The reaction [C8H17S]* + MoCl5 → Cl* + [C8H17S]MoCl4 at a full inhibitor layer of 1-octanethiol (bound by OctSH + OH* → C8H17S* + H2O; 4.5 per nm²), less one molecule per cell, on amorphous Al2O3 with 7.2 OH/nm² (1.11 nm² supercell) was studied in HSE06-D3(BJ)//r²SCAN+rVV10 (remark: not checked against measurements; one patch of a glass that a learned potential made; the slab has a lower form), where its reaction energy to the fully separated products, referenced to the separated reactants equals -0.29 eV.

Within r²SCAN+rVV10, the etch step (*O)3HfF + HCl(g) → (*O)2HfClF···*OH (HCl adding across the Hf-O back bond; Hf in place of the reacting Si atom) on α-cristobalite SiO2(101) with 4.9 single silanols per nm² (1.63 nm² cell) (remark: not checked against measurements) is found to have a reaction energy from separated reactants to product of -0.76 eV and a product energy relative to the separated reactants at the best site found of -1.02 eV.

Within rev-vdW-DF2, the reaction HBr* + O* → OH* + Br* on W(110) (remark: not checked against measurements) is found to have a ΔE_rxn (species adsorbed separately) of -1.22 eV.

the reaction Ni(Me-amd)* + O* → Ni(CH3NC(CH3)NCH2)* + OH* on Ni(111) (Me-amd: N,N'-dimethylacetamidinate) was studied in rev-vdW-DF2 (remark: this method puts whole depositions too far uphill), where its ΔE_rxn (species adsorbed separately) equals 0.05 eV.

Al(N(CH3)2)(Cp)* → Al(Cp)* + N(CH3)2* on Al/Rh-terminated RhAl(110) was studied in r²SCAN+rVV10//rev-vdW-DF2 (remark: this method puts whole depositions too far uphill), where its ΔE_rxn (species adsorbed separately) equals -0.18 eV.

Within rev-vdW-DF2//r²SCAN+rVV10, the reaction N-H* + LaCp3 → N-La(C5H5)2* + CpH (LaCp3 = tris(cyclopentadienyl)lanthanum) on amorphous Si3N4, surface groups: 4.3 NH2/nm² + 4.3 NH/nm² (1.16 nm² supercell) (remark: not checked against measurements; its edge-sharing tetrahedra may be unusually reactive; one patch of a glass that a learned potential made; the slab has a lower form) is found to have a ΔE_rxn (separated reactants → adsorbed products) of -0.73 eV, a reaction energy to the fully separated products, referenced to the separated reactants of -0.24 eV and an E_des of the gaseous product of 0.49 eV.

Within optB88-vdW//rev-vdW-DF2, *SiHN(C(CH3)(NCH3))(CH3) → *SiN(C(CH3)(NCH3))(CH3) + *H over Ru(10-15) (remark: not checked against measurements) is found to have a ΔE_rxn (species adsorbed separately) of -0.63 eV.

Within r²SCAN+rVV10, the reaction [C4H10O3P]* + Ru(tmm)(CO)3 → [C4H10O3P]Ru(tmm)(CO)2* + CO (Ru(tmm)(CO)3 = tricarbonyl(trimethylenemethane)ruthenium) at a full inhibitor layer of butylphosphonic acid (bound by BuPO3H2 + OH* → PC4H10O3* + H2O; 1.4 per nm²) on amorphous WO3 with 4.1 OH per nm² (a model of tungsten's native oxide) (1.46 nm² cell) (remark: not checked against measurements; may be too low, as electrons probably enter the slab's coarsely sampled conduction band; one patch of a glass that a learned potential made) is found to have a ΔE_rxn (separated reactants → adsorbed products) of 1.01 eV.

The reaction [C4H10N]* + MoO2Cl2 → Cl* + [C4H10N]MoO2Cl* at a full inhibitor layer of butylamine (bound by BuNH2 → C4H10N* + ½ H2; 5.9 per nm²) on bare Mo(110) (1.54 nm² cell) was studied in r²SCAN+rVV10 (remark: not checked against measurements; other bonds change too), where its ΔE_rxn (separated reactants → adsorbed products) equals -2.75 eV and its reaction energy to the fully separated products, referenced to the separated reactants equals 0.28 eV.

the reaction Ir(Cp)* → Ir* + (Cp)* on Si-terminated IrSi(011) (axes b < a < c) was studied in RPBE//rev-vdW-DF2 (remark: this method puts whole depositions too far uphill), where its ΔE_rxn (species adsorbed separately) equals 1.76 eV.

Within optB88-vdW//rev-vdW-DF2, the Ir(CH2CHCH2)_ads → Ir_ads + CH2CHCH2_ads step on the Al/Ir-terminated IrAl(110) surface (remark: this method puts whole depositions too far uphill) is found to have a ΔE_rxn (species adsorbed separately) of 0.60 eV.

The reaction H* + H* → H2(g) (recombinative desorption) at two neighbouring atoms of a step's edge (Si-H and Si-H) on H-covered 4H-SiC(000-1) with bilayer steps (2.62 nm² cell) was studied in rev-vdW-DF2//r²SCAN+rVV10 (remark: not checked against measurements; a structure isn't fully relaxed; its electronic state is in doubt), where its E_rxn to fully separated products equals 3.07 eV and its desorption energy of the gas-phase product equals 0.06 eV.

The reaction H* + H* → H2(g) (recombinative desorption) with one atom from each of two neighbouring top atoms that aren't dimerised (GeH-H and GeH-H) on H-covered Si(001)-2×1, with its top two layers of Ge (2.36 nm² surface cell) was studied in HSE06-D3(BJ)//r²SCAN+rVV10 (remark: not checked against measurements), where its E_rxn to fully separated products equals -0.01 eV, its energy change of reaction up to the adsorbed products equals -0.07 eV and its desorption energy of the gas-phase product equals 0.06 eV.

The reaction SiMe3(NMe2) → SiC4H12N* + CH3* (SiMe3(NMe2) = (dimethylamino)trimethylsilane) on bare WC(0001), ending in W (0.88 nm² supercell) was studied in r²SCAN+rVV10 (remark: not checked against measurements), where its reaction energy to the adsorbed products relative to the separated reactants (annealed surface) equals -3.19 eV.

Within r²SCAN+rVV10, the reaction Si-OH + H2O → Si-OH + H2O of one molecule with one Si-OH bond in a-SiO2 (1 OH per 6 Si, Si36O75H6 supercell) (at one typical 1.61 Å bond of the attacked SiO4 unit, leaving O attached to 1 H and 1 Si, its other bond at 127° to this one) (remark: this method missed its lab check on reaction energies; the glass is a bond-switching model; an exchange, so it measures only a rearrangement of the glass) is found to have a reaction energy (relative to the gas-phase molecule and pristine glass, by-product in the gas phase, negative if exothermic) of 0.00 eV.

The reaction SiMe(NMe2)3 → SiMe(NMe2)2* + NMe2* (SiMe(NMe2)3 = tris(dimethylamino)(methyl)silane) on clean (111) surface of copper (0.88 nm² supercell) was studied in optB88-vdW//r²SCAN+rVV10 (remark: not checked against measurements), where its reaction energy to the adsorbed products relative to the separated reactants (annealed surface) equals -0.24 eV.

Within optB88-vdW//rev-vdW-DF2, the elementary step CF3C(O)O* + * → CF2C(O)O* + F* on Rh(211) (remark: not checked against measurements) is found to have a ΔE_rxn (species adsorbed separately) of -0.34 eV.

Within RPBE//rev-vdW-DF2, the reaction CH3CH(CH2)OH* → CH3C(CH2)OH* + H* on Co(0001) (remark: not checked against measurements) is found to have a ΔE_rxn (species adsorbed separately) of -0.15 eV.

Within optB88-vdW//rev-vdW-DF2, the formation of N(CH3)2* and SiF* from SiFN(CH3)2* on (10-11)-oriented hexagonal MoSi2 with a terminating Si layer (remark: not checked against measurements) is found to have a ΔE_rxn (species adsorbed separately) of 0.12 eV.

Within RPBE//rev-vdW-DF2, CH3C(C)NC* dissociation into CH3CC* and CN* on the Al/Co-terminated CoAl(110) surface (remark: not checked against measurements; the program warned about an electronic state) is found to have a ΔE_rxn (species adsorbed separately) of -0.03 eV.

Within rev-vdW-DF2, the reaction RuI* → Ru* + I* on Ru/Si-terminated CsCl-type RuSi(110) (remark: this method puts whole depositions too far uphill) is found to have a ΔE_rxn (species adsorbed separately) of 0.35 eV.

Within r²SCAN+rVV10, the reaction Hf(NEtMe)4 → HfC12H32N4(H)* (in which the surface's O-H bond parts, with what it took from the surface in brackets; Hf(NEtMe)4 = tetrakis(ethylmethylamido)hafnium) at a full inhibitor layer of aniline (bound by aniline + OH* → C6H6N* + H2O; 4.2 per nm²) on amorphous HfO2 with 6.7 OH/nm² (1.19 nm² supercell) (remark: not checked against measurements; a product has no bond to the surface, and might desorb; a surface atom is drawn up, over an unknown barrier; one patch of a glass that a learned potential made) is found to have a ΔE_rxn (separated reactants → adsorbed products) of 0.90 eV.

Within optB88-vdW//rev-vdW-DF2, the reaction Ti(CH3)* → Ti* + CH3* on Al-terminated γ-TiAl(110) (remark: this method puts whole depositions too far uphill) is found to have a ΔE_rxn (species adsorbed separately) of 0.66 eV.

the reaction cyclo[C(CH)CHCHCHCH]* + O* → cyclo[C(C)CHCHCHCH]* + OH* on Ir(211) was studied in r²SCAN+rVV10//rev-vdW-DF2 (remark: not checked against measurements), where its ΔE_rxn (species adsorbed separately) equals -0.30 eV.